OH-terminated amorphous InGaZnO₄ (6.9 OH nm⁻²), band of the O-H stretch of weakly hydrogen-bonded OH bonded to Ga and In (one mode per cell) at the reacting site after the step O-Si(SiCl3)Cl2* + H2O → O-Si(SiCl3)Cl(OH)* + HCl (earlier: Si2Cl6 binds at O-H and loses Cl as HCl; SiCl3 = trichlorosilyl), 1.2 nm² surface cell
functional: rev-vdW-DF2
remark: one small patch, and a learned potential made the glass; the product may have lower forms
average length of the stretching bonds: 0.979 Å

substitutional nitrogen (N_O) near the interface in an amorphous HfO₂-on-InGaZn₄O₇ stack, both layers amorphous, interface 2, depth 4.0 Å into a-InGaZn₄O₇, CN(Ga) = 1, CN(Zn) = 2
functional: HSE06
remark: one site in one model; a metastable level; the glass itself may hold the carrier; this method missed its lab check
(+1/0) charge transition level above the a-InGaZn₄O₇ VBM: 1.86 eV
EC − Et (+1/0, a-InGaZn₄O₇): 0.61 eV
(+1/0) charge transition level above the a-HfO₂ VBM: 1.89 eV
EC − Et (+1/0, a-HfO₂): 3.66 eV

bare Co(0001) surface, surface Co atom (bonded to 9 Co, and to 2 C of the adsorbate; 0.1 Å above the adsorbate-free surface's top heavy atom; one of 2 alike) beside intact adsorbed PhSH, 1.19 nm⁻² coverage
functional: RPBE ΔSCF on r²SCAN+rVV10 geometries
remark: its lab check passed, but had no case like this; its calibration, in a metal, may not carry over; at best metastable, as a reacted form is lower; about the mean of a spin-split line
EB(Co 2p3/2) (EF = 0, calibrated to one experimental line): 778.19 eV

*Al(CH₃)₂Cl decomposition to *Al(CH₃)Cl + *CH₃ over the Al-terminated (110) facet of Al₃Ti already covered by 6.4 I adatoms per nm², supercell area of 1.4 nm²
functional: harmonic transition-state theory on RPBE//rev-vdW-DF2
remark: the surface itself rearranges; the layer rearranges into a lower form than its reference; an adsorbed state may be short-lived; the layer has a lower arrangement that the search missed; the barrier may be too high, as the path starts above the reactants' lowest state; counts from the reactant's rearranged layer; the top may be too high, as its layer is in a higher form than the reactant's; DFT didn't follow the whole path; may be too fast, as any rise to the separated fragments isn't counted; the reactant is unbound in this method, so this means little
lg(k_fwd/s⁻¹) at 200 °C: -17.1
lg(k_fwd/s⁻¹) at 300 °C: -12.2
lg(k_fwd/s⁻¹) at 400 °C: -8.7

C (space group Fd-3m), N on C's site next to interstitial H, net spin 1 μB at charge +1 and 0 μB at charge 0
functional: HISS + one-dimensional multiphonon theory with HSE06 coupling
remark: such values missed their lab check badly, and real capture can be far faster
σp(T = 300 K) for direct multiphonon capture of a hole at a defect of charge 0: 1.3e-16 cm²

H interstitial in amorphous In-Y-O (In:Y = 5:1)
functional: r2SCAN
remark: a learned potential made the glass; not checked against measurements; in r2SCAN it would probably ionise first at some sites
spread (1σ) over sites in the smallest single-hop diffusion barrier of H among the cations, charge state -1: 0.33 eV

aqueous equilibrium [Sn(H2O)5]²⁺ + I⁻ ⇌ [SnI(H2O)5]⁺
functional: r²SCAN-D4/SMD//B3LYP-D4 with no outer waters
remark: the same calculation in ωB97M-V/SMD missed its lab check; the method's mean absolute error on like measurements is 10.1 log units; a structure keeps a stray imaginary mode
log stability constant (log₁₀ K) at 25 °C: 4.5

zinc-blende BN, Ti at an interstitial site, neutral, defect concentration 1 × 10²⁰ cm⁻³
functional: PBEsol (partly with r²SCAN force constants) + T-matrix and Boltzmann transport
remark: the same calculation in r2SCAN missed its lab check; from a small supercell, whose images affect the defect strongly
mean phonon-defect scattering rate τ⁻¹ at a frequency of 3 THz: 0.77 ns⁻¹
mean phonon-defect scattering rate τ⁻¹ at a frequency of 4 THz: 2.8 ns⁻¹
mean phonon-defect scattering rate τ⁻¹ at a frequency of 6 THz: 28 ns⁻¹
mean phonon-defect scattering rate τ⁻¹ at a frequency of 8 THz: 340 ns⁻¹
mean phonon-defect scattering rate τ⁻¹ at a frequency of 12 THz: 210 ns⁻¹
mean phonon-defect scattering rate τ⁻¹ at a frequency of 16 THz: 230 ns⁻¹

cleavage of the Hf–O bond by aqueous F⁻ in the Hf(OH)₃-OHf(OH)₃ cluster model of HfO₂, 2 additional explicit waters, etchant concentration 1 mol L⁻¹, via initial coordination of the entering ligand to the metal, not the lowest route located
functional: r²SCAN-D4/SMD//B3LYP-D4
remark: this method missed its lab check; the metal has fewer neighbors than in many solids, so may react far more easily than its film; the metal may hold too few waters; ωB97M-V's barriers on metals are below measured ones; forms with a further bridge, which can be much lower, were left out
free energy of activation ΔG_act (25 °C, max. rise from reactants or any prior minimum): 48.8 kJ mol⁻¹

atomic Ti incorporated interstitially in silicon-rich a-SiN:H ([H] = 13 at.%), charge state q = +2, lowest-energy site per supercell, averaged over supercells
functional: r2SCAN
remark: the glass is a bond-switching model
net spin moment: 1 Bohr magnetons

pristine Mo(110), band of the C-C stretch of C bonded to three C and Mo (mixed with the bend of CH bonded to two C and three Mo; one mode per cell) at the reacting site after the step Pt(MeCp)Me3 → Pt(MeCp)Me2* + Me*, 1.1 nm² surface cell
functional: PBEsol
remark: not checked against measurements; other bonds also changed, which the equation doesn't show; the product may have lower forms
infrared intensity per cell for polarization perpendicular to the surface: 0.4 km/mol

aqueous oxidation of the Si-H bond of Si-H at a corner of a ten-atom cage cut from silicon and capped with H, as on a (111) face (a cluster model of silicon) by peracetic acid with HF, microsolvated by 3 additional waters, 1 M etchant with its components preassociated, oxidation in a single step
functional: PBE0-D3(BJ)/SMD//B3LYP-D4
remark: this method missed its lab check; another saddle is lower in this method
free energy of activation ΔG_act (25 °C, max. rise from reactants or any prior minimum): 114.3 kJ mol⁻¹
log₁₀(k_TST/s⁻¹) per bond (25 °C, [preassociated etchant] = 1 M): -7.2